When Ba2H3Br (P-3m1, #164) is calculated with r²SCAN+D3(BJ), the ⟨ε∞⟩ is 3.977, the long-wavelength index of refraction (isotropic average) is 1.994 and the ne − no is -0.094.

When GaAlInB2N5 (Cm, #8) ((001) in-plane biaxial strain of -0.8%) is calculated with r²SCAN+D3(BJ), the ⟨ε∞⟩ is 5.476 and the long-wavelength index of refraction (isotropic average) is 2.340.

When ScCuS2 (P-421m, #113) is calculated with r2SCAN meta-GGA (remark: doubtful), the ⟨ε∞⟩ is 9.671 and the long-wavelength index of refraction (isotropic average) is 3.110.

When Sr2ScNbO6 (R-3) (on the lattice of Sr2ScBiO6) is calculated with DFT (PBEsol), the ⟨ε∞⟩ is 4.988, the long-wavelength index of refraction (isotropic average) is 2.233 and the ne − no is -0.020.

We ran r²SCAN+D3(BJ)-ATM on RbLiCdO2 (C2/m, #12) and found that its ⟨ε∞⟩ is 3.534 and its long-wavelength index of refraction (isotropic average) is 1.880.

When BaAg2F8 (I422) is calculated with r2SCAN meta-GGA, the ⟨ε∞⟩ is 2.481 and the long-wavelength index of refraction (isotropic average) is 1.575.

We ran DFT (PBEsol) on PtHgS2 (P3m1, #156) (remark: doubtful) and found that its ⟨ε∞⟩ is 15.34 and its long-wavelength index of refraction (isotropic average) is 3.917.

We ran r2SCAN meta-GGA on YTlSe2 (R-3m, #166) and found that its ⟨ε∞⟩ is 7.221 and its long-wavelength index of refraction (isotropic average) is 2.687.

When SiCN2 (Pmn21) (+3% biaxial strain in the (001) plane) is calculated with PBEsol+D3(BJ), the ⟨ε∞⟩ is 5.657 and the long-wavelength index of refraction (isotropic average) is 2.378.

When MgAs2 (I4122, #98) is calculated with DFT (PBEsol) (remark: doubtful), the ⟨ε∞⟩ is 11.80, the directionally averaged lattice thermal conductivity κL at 300 K is 4.316 W/m·K, the lattice thermal conductivity perpendicular to the c axis at 300 K is 3.610 W/m·K, the c-axis lattice thermal conductivity at 300 K is 5.727 W/m·K, the average lattice thermal conductivity of the isotopically pure crystal at 300 K is 4.341 W/m·K and the long-wavelength index of refraction (isotropic average) is 3.434.

We ran DFT (PBEsol) on Ba4SrAu2O8 (I4/mmm, #139) (remark: doubtful) and found that its ⟨ε∞⟩ is 4.883 and its long-wavelength index of refraction (isotropic average) is 2.210.

We ran DFT (PBEsol) on LiTiIrSi (F-43m) (remark: doubtful) and found that its ⟨ε∞⟩ is 18.33 and its long-wavelength index of refraction (isotropic average) is 4.281.

We ran r2SCAN meta-GGA on In2HfBr6 (C2/m, #12) and found that its ⟨ε∞⟩ is 4.403 and its long-wavelength index of refraction (isotropic average) is 2.098.

We ran DFT (PBEsol) on ordered AuInTe1.5Se0.5 (P1, #1) (remark: doubtful) and found that its ⟨ε∞⟩ is 16.10 and its long-wavelength index of refraction (isotropic average) is 4.013.

When ordered AgHgScTe0.5S2.5 (P1, #1) is calculated with DFT (PBEsol) (remark: doubtful), the ⟨ε∞⟩ is 8.665 and the long-wavelength index of refraction (isotropic average) is 2.944.

We ran DFT (PBEsol) on wurtzite ZnSe (P63mc) (+1% uniaxial strain along [11-20]) (remark: doubtful) and found that its ⟨ε∞⟩ is 7.253 and its long-wavelength index of refraction (isotropic average) is 2.693. As measured, unstrained ZnSe (F-43m) has an electronic permittivity of 5.8 and a refractive index of 2.4 (infrared).